First-principles data

Task: estimate the HSE06 result for Cr2 Hf1 N5 Ti2 (R-3m) (remark: not the ground state).
Answer: calculated band gap 0.00 eV

Task: estimate the r2SCAN result for In3AlNAs3 (P3m1) (+2.4% biaxial strain in the (0001) plane).
Answer: energy relative to the unstrained cell 11.23 meV/atom and mean in-plane stress, positive in tension 3.055 GPa

Task: estimate the LAK result for Ag1 Ca2 Cl6 Li1 (R3).
Answer: median energy of the optical transitions 9.909 eV

Task: estimate the HSE06 result for Au3 Mn1 Ti4 (P4/mmm).
Answer: density of states within about 0.2 eV of the Fermi level 0.432 states/eV per atom, spin polarisation near the Fermi level -17.23 % and largest spin moment on one atom 0.878 μB

Task: estimate the HSE06 result for Cd1 Mg1 Se2 (Amm2) (+1% biaxial strain in the (100) plane).
Answer: calculated band gap 2.32 eV

Q: What does r2SCAN+rVV10 give for Ge2 S1 Se2 Sn1 (Imm2) (remark: doubtful: it includes the strain energy of another functional's geometry)?
A: The energy of formation is -0.26 eV/atom.

Q: What does PET-OMat-S (machine-learned potential) give for Al4 Mn1 Ni2 (R-3m)?
A: The energy of formation is -0.50 eV/atom.

Q: What does HSE06+D3(BJ) give for CHN5Te3 (Cc)?
A: The density of states within about 0.4 eV of the Fermi level is 0.171 states/eV per atom.

Task: estimate the MACE-MPA-0 (machine-learned potential) result for Mo1 S4 Tl4 (P-43m) (remark: without LO-TO splitting).
Answer: top optical phonon 339 cm-1

Q: What does B3PW91 give for Ga2SnI6 (R3)?
A: The calculated band gap is 3.04 eV.

Task: estimate the LDA result for C6H6IP (P21/m).
Answer: mean electron mass 1.37 m_e

Task: estimate the r2SCAN result for Au1 Cu1 Fe2 O4 (P-6m2) (+1.2% biaxial strain in the (0001) plane).
Answer: volume 12.1 Å³/atom

Task: estimate the PET-MAD-S 1.6+D3(BJ) (machine-learned potential) result for SnCl3Br (Pmn21).
Answer: volume 32.6 Å³/atom

Task: estimate the LDA result for Hf5 Ta1 (P-62m).
Answer: density of states within about 0.2 eV of the Fermi level 1.286 states/eV per atom

Q: What does SCAN+rVV10 give for Ag6 Sn2 Sr1 (P4/mmm)?
A: The calculated band gap is 0.00 eV.

Task: estimate the PET-OMAD-S (machine-learned potential) result for Al4 As6 B3 P1 (Imm2).
Answer: volume 18.3 Å³/atom

Q: What does SevenNet-l3i5 (machine-learned potential) give for Cr5 Sn1 (Cmmm)?
A: The shear modulus (Hill average) is 34.91 GPa, the Young's modulus (Hill average) is 98.72 GPa, the Poisson's ratio (Hill average) is 0.414, the longitudinal speed of sound in a polycrystal is 5.453 km/s, the transverse speed of sound in a polycrystal is 2.089 km/s and the elastic Debye temperature is 299.2 K.

Task: estimate the r2SCAN+rVV10 result for Mo1 Re2 Te8 W1 (Imm2).
Answer: lattice constant a 3.619 Å, lattice constant b 27.66 Å, lattice constant c 6.275 Å, density 8.845 g/cm³ and mean distance to the nearest neighbour 2.707 Å

Task: estimate the r2SCAN+D3(BJ) result for Co2 S1 (Cmcm) (at 2 GPa).
Answer: longest distance from S to its first shell of neighbours 2.155 Å and change in volume -3.001 %

Q: What does SOGGA give for Cr7 Pb1 (I4/mmm) (remark: doubtful)?
A: The calculated band gap is 0.00 eV.

Task: estimate the PBEsol result for Al1 Pd6 Ta1 (P4/mmm) (+1% uniaxial strain along [001]).
Answer: density of states within about 0.2 eV of the Fermi level 0.117 states/eV per atom, energy relative to the unstrained cell 0.902 meV/atom and uniaxial stress, positive in tension 2.014 GPa

Q: What does PET-OMat-S (machine-learned potential) give for Cr3 Sn1 (Pm-3n)?
A: The lowest optical phonon at the zone centre (negative if imaginary) is 92.02 cm⁻¹.

Task: estimate the PBEsol result for Pb2Cr3As2O2 (I-4m2) (-3% biaxial strain in the (001) plane).
Answer: strain normal to the (001) plane 8.325 %

Task: estimate the HISS result for Zr2N (I41/amd).
Answer: density of states within about 0.2 eV of the Fermi level 0.316 states/eV per atom

Task: estimate the HSE06+D3(BJ) result for C6H16O14 (P-1) (-1.5% biaxial strain in the (001) plane).
Answer: mean electron mass 0.67 m_e

Task: estimate the r2SCAN result for CaCuO2 (P4/mmm).
Answer: density of states within about 0.2 eV of the Fermi level 0.173 states/eV per atom and mean Fermi velocity 6.797 10⁵ m/s

Q: What does SevenNet-l3i5 (machine-learned potential) give for Fe6 Nb1 Ti5 (Immm)?
A: The volume is 13.2 Å³/atom.

Q: What does PET-OMat-S (machine-learned potential) give for Au2 Bi1 Cu2 Sn1 (Cmmm)?
A: The transverse speed of sound in a polycrystal is 1.396 km/s and the elastic Debye temperature is 173.8 K.

Task: estimate the AM05 result for K1 Na1 Nb2 Se6 (Pmm2).
Answer: density of states within about 0.2 eV of the Fermi level 0.117 states/eV per atom

Task: estimate the r2SCAN result for Fe4 Si3 Ti1 (P4/mmm) (+2% biaxial strain in the (001) plane) (remark: doubtful: the gap is so narrow that the bands may be crossed or inverted).
Answer: calculated smallest direct gap 0.045 eV

Q: What does DD-PBE0 give for Ba2 Ni1 O6 Pt1 (P3m1)?
A: The calculated band gap is 2.40 eV.

Q: What does MACE-MPA-0+D3(BJ) (machine-learned potential) give for Pt1 S2 Se6 Sn3 (P2/m)?
A: The bulk modulus is 40 GPa.